{"compound": "Co2Si (dicobalt silicide)", "space_group": "P63/mmc, No. 194", "system": "at p = 6 GPa", "method": "LDA", "density of states N(E) averaged over approximately EF ± 0.2 eV [states/eV per atom]": 0.842}
{"compound": "PtTl4", "space_group": "Im-3m", "system": "at 2 GPa", "method": "LAK", "density of states N(E) averaged over approximately EF ± 0.2 eV [states/eV per atom]": 0.618}
{"compound": "Sr2CuO2I2", "space_group": "I4/mmm", "system": "-2.4% uniaxial strain along [110]", "method": "r²SCAN+D3(BJ)", "remark": "doubtful", "density of states N(E) averaged over approximately EF ± 0.2 eV [states/eV per atom]": 0.126}
{"compound": "Ti2NiCN2", "space_group": "P3m1", "method": "PBEsol", "density of states N(E) averaged over approximately EF ± 0.2 eV [states/eV per atom]": 0.507}
{"compound": "TaCrMoC3", "space_group": "P3m1, No. 156", "system": "biaxially strained by +1% in the (0001) plane", "method": "PBEsol", "density of states N(E) averaged over approximately EF ± 0.2 eV [states/eV per atom]": 0.455, "spin polarisation in the vicinity of the Fermi level [%]": -4.06, "largest atomic spin magnetic moment [μ_B]": 1.766}
{"compound": "bcc indium", "method": "PBE", "density of states N(E) averaged over approximately EF ± 0.2 eV [states/eV per atom]": 0.481, "average band velocity magnitude at EF [10⁵ m/s]": 14.35, "single-crystal elastic constant C11 [GPa]": 34.60, "single-crystal elastic constant C12 [GPa]": 35.70, "single-crystal elastic constant C44 [GPa]": 9.27}
{"compound": "PdNi3", "space_group": "Cmmm, No. 65", "method": "PBE", "density of states N(E) averaged over approximately EF ± 0.2 eV [states/eV per atom]": 1.649, "average band velocity magnitude at EF [10⁵ m/s]": 2.402, "spin polarisation in the vicinity of the Fermi level [%]": -79.69, "largest atomic spin magnetic moment [μ_B]": 0.799}
{"compound": "ordered Ga0.8Al0.2As0.4Sb0.6", "space_group": "R3m, No. 160", "method": "r2SCAN", "remark": "doubtful", "density of states N(E) averaged over approximately EF ± 0.2 eV [states/eV per atom]": 0.019}
{"compound": "Pt (platinum)", "system": "at p = 10 GPa", "method": "PBE", "density of states N(E) averaged over approximately EF ± 0.2 eV [states/eV per atom]": 1.790, "average band velocity magnitude at EF [10⁵ m/s]": 4.248}
{"compound": "CoNiGe4", "space_group": "R-3m", "system": "+1% uniaxial strain along [0001]", "method": "PBEsol", "density of states N(E) averaged over approximately EF ± 0.2 eV [states/eV per atom]": 0.341, "E(ε) − E(0) [meV atom⁻¹]": 0.528, "σ_uniaxial (tensile > 0) [GPa]": 1.219}
{"compound": "InB3N2P2", "space_group": "P3m1, No. 156", "method": "PBEsol+D3(BJ)", "density of states N(E) averaged over approximately EF ± 0.2 eV [states/eV per atom]": 0.286}
{"compound": "SnSi3C2Ge2", "space_group": "Pm", "system": "at 20 GPa", "method": "GFN1-xTB (tight binding)", "remark": "doubtful: it relaxed to a cell whose proportions differ from the given one's by over 8%", "density of states N(E) averaged over approximately EF ± 0.2 eV [states/eV per atom]": 0.191}